1. BiInS2 (space group R-3m), (01-12) surface, ending in S over BiIn: r2SCAN+rVV10 outward displacement of the outermost S atoms relative to the slab centre 0.10 angstrom